Simulation summary

Compound  Symmetry  Theory  Result
Au₃NbTe₂Se₂  Cmm2, no. 35  r2SCAN+rVV10  splitting of the top two valence bands 0.00 eV
Ta₂VS₆  C2/m, no. 12  r2SCAN+rVV10  plasma frequency ωp 1.18 eV; RMS Fermi velocity 1.82 ×10⁵ m/s; resistivity–mean free path product (ρλ) 81.1 ×10⁻¹⁶ Ω m²; ωp,min 0.47 eV; plasma frequency along the direction where it is highest 1.72 eV; resistivity scaling figure of merit ρλ for the best axis 39.9 ×10⁻¹⁶ Ω m²
MgRh₂Al₂  P4/mbm, no. 127  DFT-r2SCAN  σ_abs/V for a small spherical nanoparticle in water at λ = 400–700 nm 19 μm²/μm³; σ_abs/V for a small spherical nanoparticle in water at λ = 700–1350 nm 7.3 μm²/μm³
Rb₂CeSb₂O₆  C2/m, no. 12  r2SCAN+rVV10  electron DOS mass mde 45 m_0; effective density of states in the conduction band at 300 K 7.6e+21 cm^-3; gap to the next-higher conduction band 0.17 eV; effective mass of a hole (m*h) 2.3 m_0; density of states effective mass of holes 4.7 m_0; Nv at 300 K 2.5e+20 cm^-3
Na₃InSb₂  P2₁/c, no. 14  r2SCAN+rVV10  DOS-weighted average of E − E_VBM over occupied Sb 5p states -1.68 eV
Li₄AlCr₃O₈  P1̄, no. 2  r2SCAN+U  atomic volume 9 Å³/atom
VCr₂Ga  Ama2, no. 40  DFT-r2SCAN  net magnetization 0.1 Bohr magnetons per atom
BaPt₃GeSi  Cmcm, no. 63  DFT-r2SCAN  average Bader charge of Ba 1.41 e; average Bader charge of Pt -1.15 e; average Bader charge of Ge 0.49 e; average Bader charge of Si 1.56 e
Bi12SnO20  I23  DFT-r2SCAN  shear modulus G 33.8 GPa; E-modulus 85.5 GPa; Poisson coefficient 0.26; ρ 9.06 g/cm3; bulk modulus −V(∂P/∂V) 60.1 GPa; universal anisotropy 0.51
BaLa₂S₄  Pnma, no. 62  r2SCAN+rVV10  electron effective mass me* along the b direction 0.63 m_0; me*[001] 0.64 m_0; effective electron mass in the a direction 0.88 m_0
Sc₅Sb₄Te  I4/m, no. 87  r2SCAN+rVV10  mean atoms-in-molecules (AIM) basin volume for Sc 12.2 Å3; mean atoms-in-molecules (AIM) basin volume for Sb 38.2 Å3; mean atoms-in-molecules (AIM) basin volume for Te 37.5 Å3
CuSc₆S₅  C2/m, no. 12  DFT-r2SCAN  color coordinate L* 77; color coordinate a* 2; CIELAB b* 21; CIELAB chroma 21